First-principles data

NiTa₂O₆ (space group No. 136), substitutional vanadium on the Ta site, 1 in 8
functional: OFR2
total magnetic moment per cell: 8 Bohr magnetons
largest atomic spin magnetic moment: 1.595 Bohr magnetons

ZrGaAl₂ (space group No. 139), V_{Al}×, 36-atom cell, from the pure elements
functional: r2SCAN+SOC
remark: doubtful: it includes the strain energy of another functional's geometry
E_f: 2.64 eV